First-principles data

r2SCAN predicts that FrAuH3 (space group I4/mmm) has an Au 5d orbital occupancy per atom of 9.6, a mean energy of the filled gold 5d states measured from the valence band edge of -2.57 eV, a H 1s orbital occupancy per atom of 1.3 and a mean energy of the filled hydrogen 1s states measured from the valence band edge of -2.33 eV.
r2SCAN predicts that Ti8CrGe2 (space group Immm) has a Ti 3d orbital occupancy per atom of 3.0, an occupied Ti 3d band centre relative to E_F of -1.46 eV, a Cr 3d orbital occupancy per atom of 5.3, an occupied Cr 3d band centre relative to E_F of -1.62 eV, a Ge 4s orbital occupancy per atom of 1.4 and an occupied Ge 4s band centre relative to E_F of -9.39 eV.
r²SCAN+rVV10 predicts that Ba3SrCa2Te6 (space group C2/m) has a Ba 5p orbital occupancy per atom of 6.0, a mean energy of the filled barium 5p states measured from the valence band edge of -12.72 eV, a Te 5s orbital occupancy per atom of 1.8, a mean energy of the filled tellurium 5s states measured from the valence band edge of -9.63 eV, a Te 5p orbital occupancy per atom of 5.4 and a mean energy of the filled tellurium 5p states measured from the valence band edge of -1.26 eV.
r2SCAN predicts that Ag8Zn4Bi (space group I4/mmm) has a Bi 6p orbital occupancy per atom of 3.8 and an occupied Bi 6p band centre relative to E_F of -2.83 eV.
r2SCAN gives BaSeO3 (space group P2_1/c) a Ba 5p orbital occupancy per atom of 5.9, a mean energy of the filled barium 5p states measured from the valence band edge of -10.43 eV, a Se 4p orbital occupancy per atom of 2.2, a mean energy of the filled selenium 4p states measured from the valence band edge of -4.51 eV, an O 2p orbital occupancy per atom of 5.0 and a mean energy of the filled oxygen 2p states measured from the valence band edge of -2.19 eV.
r2SCAN gives CsAg(BF4)2 (space group R-3) a Cs 5p orbital occupancy per atom of 6.0, a mean energy of the filled cesium 5p states measured from the valence band edge of -5.97 eV, an Ag 4d orbital occupancy per atom of 10, a mean energy of the filled silver 4d states measured from the valence band edge of -0.39 eV, a B 2p orbital occupancy per atom of 0.8 and a mean energy of the filled boron 2p states measured from the valence band edge of -6.63 eV.
r2SCAN predicts that Mg3Ga2Sn2 (space group C2/m) has a Ga 4s orbital occupancy per atom of 1.4, an occupied Ga 4s band centre relative to E_F of -6.05 eV, a Ga 4p orbital occupancy per atom of 2.5, an occupied Ga 4p band centre relative to E_F of -3.17 eV, a Sn 5s orbital occupancy per atom of 1.5 and an occupied Sn 5s band centre relative to E_F of -7.40 eV.
r2SCAN gives Sc6Al2ON (space group Fm-3m) a Sc 3d orbital occupancy per atom of 1.8, an occupied Sc 3d band centre relative to E_F of -2.19 eV, an Al 3p orbital occupancy per atom of 2.8, an occupied Al 3p band centre relative to E_F of -2.13 eV, an O 2p orbital occupancy per atom of 5.0 and an occupied O 2p band centre relative to E_F of -7.07 eV.
r2SCAN predicts that Pt7Cu3 (space group C2/m) has a Pt 5d orbital occupancy per atom of 9.0, an occupied Pt 5d band centre relative to E_F of -3.37 eV, a Cu 3d orbital occupancy per atom of 9.7 and an occupied Cu 3d band centre relative to E_F of -2.33 eV.
r2SCAN gives Sc4Co2NiGa (space group R-3m) a Ga 4s orbital occupancy per atom of 1.2, an occupied Ga 4s band centre relative to E_F of -6.63 eV, a Ga 4p orbital occupancy per atom of 2.9 and an occupied Ga 4p band centre relative to E_F of -2.16 eV.
r²SCAN+rVV10 predicts that KLiTe (space group P4/nmm) has a K 3p orbital occupancy per atom of 6.0, a mean energy of the filled potassium 3p states measured from the valence band edge of -13.68 eV, a Te 5s orbital occupancy per atom of 1.8, a mean energy of the filled tellurium 5s states measured from the valence band edge of -9.46 eV, a Te 5p orbital occupancy per atom of 5.3 and a mean energy of the filled tellurium 5p states measured from the valence band edge of -1.04 eV.
r2SCAN predicts that Sc6Mn2Zn (space group Immm) has a Sc 3d orbital occupancy per atom of 1.9, an occupied Sc 3d band centre relative to E_F of -1.16 eV, a Mn 3d orbital occupancy per atom of 5.8, an occupied Mn 3d band centre relative to E_F of -2.52 eV, a Zn 3d orbital occupancy per atom of 9.9 and an occupied Zn 3d band centre relative to E_F of -6.95 eV.
r2SCAN predicts that ordered SrIn1.5Ga2.5 (space group P-4m2) has a Ga 4p orbital occupancy per atom of 2.2 and an occupied Ga 4p band centre relative to E_F of -3.33 eV.
r2SCAN predicts that Mg5Au3 (space group I4/mcm) has an Au 5d orbital occupancy per atom of 9.8 and an occupied Au 5d band centre relative to E_F of -5.19 eV.
r²SCAN+U predicts that CsFeCl3·2H2O (space group Pcca) has a H 1s orbital occupancy per atom of 0.4, a mean energy of the filled hydrogen 1s states measured from the valence band edge of -8.34 eV, a Cl 3p orbital occupancy per atom of 5.7 and a mean energy of the filled chlorine 3p states measured from the valence band edge of -2.47 eV.
r²SCAN+rVV10 predicts that In2NCl2 (space group C2/m) has a Cl 3p orbital occupancy per atom of 5.4 and a mean energy of the filled chlorine 3p states measured from the valence band edge of -3.61 eV.
r²SCAN+rVV10 predicts that Sr2Bi4Sb (space group Fmmm) has a Sb 5p orbital occupancy per atom of 3.6 and an occupied Sb 5p band centre relative to E_F of -2.65 eV.
r2SCAN gives RbBi3O4Cl2 (space group Amm2) a Rb 4p orbital occupancy per atom of 6.0, a mean energy of the filled rubidium 4p states measured from the valence band edge of -8.53 eV, a Bi 6s orbital occupancy per atom of 1.7, a mean energy of the filled bismuth 6s states measured from the valence band edge of -8.06 eV, a Bi 6p orbital occupancy per atom of 1.4 and a mean energy of the filled bismuth 6p states measured from the valence band edge of -2.89 eV.
r2SCAN predicts that Li2PaRuO6 (space group R-3) has an O 2p orbital occupancy per atom of 4.8 and a mean energy of the filled oxygen 2p states measured from the valence band edge of -2.75 eV.
r2SCAN predicts that La4NiIr3 (space group Pmm2) has a La 5d orbital occupancy per atom of 2.2, an occupied La 5d band centre relative to E_F of -2.43 eV, a La 4f orbital occupancy per atom of 0.2, an occupied La 4f band centre relative to E_F of -1.78 eV, a Ni 3d orbital occupancy per atom of 8.9 and an occupied Ni 3d band centre relative to E_F of -1.56 eV.
r2SCAN predicts that La2Pd8Sb (space group Amm2) has a La 5d orbital occupancy per atom of 1.8, an occupied La 5d band centre relative to E_F of -2.72 eV, a La 4f orbital occupancy per atom of 0.2, an occupied La 4f band centre relative to E_F of -2.11 eV, a Pd 4d orbital occupancy per atom of 9.3 and an occupied Pd 4d band centre relative to E_F of -2.84 eV.
r2SCAN gives SrCuAs (space group I4_1md) a Cu 3d orbital occupancy per atom of 9.8, a mean energy of the filled copper 3d states measured from the valence band edge of -3.01 eV, an As 4s orbital occupancy per atom of 1.7, a mean energy of the filled arsenic 4s states measured from the valence band edge of -10.86 eV, an As 4p orbital occupancy per atom of 4.7 and a mean energy of the filled arsenic 4p states measured from the valence band edge of -2.68 eV.
r²SCAN+rVV10 gives BaSn3Sb2 (space group C2/m) a Ba 5p orbital occupancy per atom of 6.0, an occupied Ba 5p band centre relative to E_F of -14.26 eV, a Sn 5s orbital occupancy per atom of 1.6, an occupied Sn 5s band centre relative to E_F of -6.80 eV, a Sn 5p orbital occupancy per atom of 2.4 and an occupied Sn 5p band centre relative to E_F of -3.17 eV.
r2SCAN predicts that CoPt2 (space group Pnma) has a Co 3d orbital occupancy per atom of 7.6, an occupied Co 3d band centre relative to E_F of -2.80 eV, a Pt 5d orbital occupancy per atom of 9.0 and an occupied Pt 5d band centre relative to E_F of -3.66 eV.